crystal; symmetry; system; method; result
orthorhombic CaRhSe3; Cmcm; +2% biaxial strain in the (001) plane; DFT-r2SCAN; "a 3.851 Å; b-axis length 11.90 Å; lattice parameter c 9.380 Å; density ρ 5.869 g/cm³; mean NN distance 2.610 Å; shortest Rh–X distance (X in the first shell) 2.483 Å"
orthorhombic YLuAu6; Pmm2; +0.75% uniaxial strain along [001]; r2SCAN-L; electronic DOS in a window of about ±0.2 eV centered on the Fermi energy 0.327 states/eV per atom